Calculated properties

1. monoclinic Fr<sub>2</sub>CrCl<sub>5</sub>·4H<sub>2</sub>O (C2/c): r2SCAN+U μ_0M_s 0.093 T
2. K5AuBr4 (C2/m): r2SCAN + spin-orbit coupling valence-band spin-splitting energy 0.00 meV, valence-band spin-splitting coefficient α 0.00 eV Å, spin-splitting energy ΔE (CB) 0.00 meV, linear spin-splitting coefficient of the conduction band 0.00 eV Å
3. MnFe4 (I4/m): r²SCAN net spin moment 2.85 μ_B/atom
4. monoclinic C<sub>14</sub>H<sub>19</sub>NO<sub>3</sub> (P2<sub>1</sub>): HSE computed energy gap 5.60 eV
5. MgPd5Si (P4/mmm): r²SCAN real part of the dielectric constant at a wavelength of 633 nm -4.1, imaginary part of the dielectric function at 633 nm 22
6. orthorhombic CoMn<sub>2</sub>Rh (Imm2): r²SCAN (ρλ)_max (worst transport axis) 38.7 ×10⁻¹⁶ Ω m²
7. ZnV3O8 (P21/m): r2SCAN+U EFG tensor eigenvalue V<sub>zz</sub> for Zn -8.48 ×10²¹ V/m², EFG asymmetry (Zn) 0.56, magnitude of C<sub>Q</sub>(Zn) 25.0 MHz, highest nuclear quadrupole resonance frequency of zinc 7.12 MHz
8. monoclinic Hf<sub>2</sub>ScTe<sub>4</sub> (C2/m): r2SCAN+rVV10 450 nm reflectance 33 %, 550 nm reflectance 32 %, 633 nm reflectance 28 %, 650 nm reflectance 28 %
9. Au2Ga2Sn (P63/mmc): r²SCAN real part of the dielectric constant at a wavelength of 633 nm -20, imaginary part of the dielectric function at 633 nm 36
10. tetragonal Pd<sub>5</sub>TaZn (P4/mmm): r²SCAN unscreened Drude plasma energy 3.91 eV, smallest principal value of unscreened ħω_p 3.14 eV, ħω of the lowest plasmon 9.61 eV, solar absorptance at zero transmittance 45 %, visible light transmittance of a 10 nm film 9 %, hyperbolic bandwidth 0.00 eV
11. trigonal AuBiTe (P3m1): r2SCAN+rVV10 absorptive part of the interband relative permittivity at 3 eV 7.4, absorptive part of the interband relative permittivity at 5 eV 3.1
12. monoclinic Br<sub>6</sub>CoK<sub>3</sub> (P2<sub>1</sub>/c): r2SCAN+U+rVV10 energy above hull (E<sub>hull</sub>) 106 meV atom⁻¹, calculated density 3.44 g/cm3
13. monoclinic Ca<sub>2</sub>In<sub>3</sub>Pt<sub>2</sub>Sn (Cm): r²SCAN computed energy gap 0.00 eV
14. V2Si4O11 (P-1): HSE computed energy gap 3.32 eV
15. monoclinic NaO<sub>8</sub>SbV<sub>2</sub> (C2/m): r²SCAN energy above hull (E<sub>hull</sub>) 0.0 meV atom⁻¹, cohesive energy of the solid 5.19 eV per atom, calculated density 3.70 g/cm3, formation energy per atom including spin-orbit coupling -2.215 eV per atom
16. monoclinic Fr<sub>2</sub>H<sub>5</sub>Rb<sub>3</sub> (C2/m): r2SCAN + spin-orbit coupling r2SCAN E<sub>g</sub> w/ SOC 2.87 eV
17. Li2HgRhF8 (Cmmm): r²SCAN energy above hull (E<sub>hull</sub>) 42 meV atom⁻¹, cohesive energy of the solid 3.52 eV per atom, calculated density 5.25 g/cm3, formation energy per atom including spin-orbit coupling -2.179 eV per atom
18. tetragonal At<sub>2</sub>Cl<sub>2</sub>Cs<sub>2</sub>Pb (I4/mmm): HSE computed minimum direct energy gap 2.97 eV, computed E<sub>g</sub> (with SOC) 1.85 eV, computed spin-orbit-corrected direct band-gap energy 1.85 eV
19. triclinic F<sub>14</sub>Fe<sub>3</sub>Li<sub>9</sub>O<sub>2</sub> (P-1): r2SCAN+U 3d-projected electron count per Fe site in the occupied bands 5.6, VBM-referenced center of mass of the occupied Fe 3d partial DOS -6.13 eV, 2p-projected electron count per O site in the occupied bands 5.2, VBM-referenced center of mass of the occupied O 2p partial DOS -1.70 eV, 2p-projected electron count per F site in the occupied bands 5.8, VBM-referenced center of mass of the occupied F 2p partial DOS -3.89 eV
20. Rb3Ti3P7S25 (P63): r2SCAN+rVV10 B/G 2.44, longitudinal wave velocity 3.21 km s⁻¹, v<sub>t</sub> 1.65 km s⁻¹, average speed of sound 1.85 km s⁻¹, Θ<sub>D</sub> 186 K, κ<sub>L</sub>,min 0.41 W/(m K)
21. SrPd2Al3 (P6/mmm): r²SCAN EFG tensor eigenvalue V<sub>zz</sub> for Pd 5.79 ×10²¹ V/m², EFG asymmetry (Pd) 0.62, magnitude of C<sub>Q</sub>(Pd) 92.4 MHz, highest nuclear quadrupole resonance frequency of palladium 26.0 MHz
22. tetragonal CuPtSc<sub>2</sub> (P4/mmm): r²SCAN L* 73, CIELAB red-green coordinate a* 5, CIELAB b* 24, CIELAB chroma C* 25
23. TaO2(OH) (P1): r²SCAN computed spin-orbit-corrected direct band-gap energy 3.30 eV
24. monoclinic CoNi<sub>5</sub>Rh<sub>4</sub> (C2/m): r²SCAN Co local moment 2.21 Bohr magnetons